{"formula": "GdScO2", "sg": "R-3m", "case": "interstitial B", "xc": "r²SCAN", "relaxation volume Ω_rel of an interstitial boron atom [Å^3]": 3.7, "net cell magnetic moment change ΔM for one added B atom [μB]": 2.37}
{"formula": "Ge1 S4 Si1", "sg": "I-4", "case": "B_{i} defect", "xc": "r²SCAN", "relaxation volume Ω_rel of an interstitial boron atom [Å^3]": 47.6, "net cell magnetic moment change ΔM for one added B atom [μB]": 1}
{"formula": "Hg3BeSe4", "sg": "I-42m", "case": "interstitial B", "xc": "r²SCAN+rVV10", "relaxation volume Ω_rel of an interstitial boron atom [Å^3]": 13.7, "net cell magnetic moment change ΔM for one added B atom [μB]": 0.00}
{"formula": "IrB", "sg": "P-6m2", "case": "interstitial B", "xc": "r²SCAN", "relaxation volume Ω_rel of an interstitial boron atom [Å^3]": 10.8, "net cell magnetic moment change ΔM for one added B atom [μB]": 0.00}